Computed values

## amorphous In-Ga-Zn oxide (In:Ga:Zn = 3:1:1), In atom (bonded to 6 O; 3.54 Å from the defect) (the higher in coupling of 2 such) at an O vacancy with one H 2.1 Å away (charge -1; as H on metal; the missing O was bonded to 1 In and 3 Zn; the metals nearest to the vacant site are Zn at 1.6 Å, Zn at 1.9 Å, In at 2.0 Å, Zn at 2.7 Å and Zn at 3.3 Å)
DFT-r2SCAN results
remark: such values missed their lab check, which had only other elements; a learned potential made the glass; it may ionize in a larger cell; metals trap two of the electrons, and in HSE06 such forms are almost never as stable as charge +1
C_Q(¹¹⁵In): 217 MHz
asymmetry parameter of the nuclear quadrupole interaction: 0.42

## AlCl3 adsorbed on Al/Ni-terminated NiAl(110) precovered with 22.4 Ni per nm², 0.94 nm² cell
optB88-vdW//rev-vdW-DF2 results
remark: the same calculation in rev-vdW-DF2 missed its lab check on clean surfaces; the surface itself rearranges; the program warned about an electronic state; the layer rearranges into a higher form than its reference, and a lower one may exist
binding energy to the surface (negative if bound): -2.78 eV
ΔE_ads relative to the clean surface (positive = weaker adsorption): -1.05 eV